DFT results

Formula  System  Theory  Remark  Result
polar Pca2₁ Hf₀.₅Zr₀.₅O₂ containing Y on 12.5% of cation sites together with compensating O-site vacancies on 3.12% of O sites  (111) film, +2% biaxial strain, Hf₁₄Zr₁₄Y₄O₆₂ SQS cell, homogeneous polarization switching via Pbcm with O crossing the cation planes  r2SCAN+rVV10  this method missed its lab check; the polar phase is strongly distorted; real films switch at far lower fields  intrinsic coercive field from the path's steepest slope (forward) 22.9 MV/cm; intrinsic coercive field from the path's steepest slope (backward) 24.3 MV/cm
amorphous SiO2 with 2.1 OSiMe3 and 2.1 OH per nm²  O atom (in O2; bonded to O, and to Si of the surface) of reacted O2 (turned into CH3O2 (with CH3 from the slab, on Si)), coverage 0.69 per nm²  PBEsol ΔSCF on r2SCAN+rVV10 geometries  not checked against measurements; one small patch, and a learned potential made the glass; the surface is metastable, as it has a lower form; other products may be lower  core-level O 1s binding-energy shift (relative to O bonded to 2 H in gaseous H2O) -2.24 eV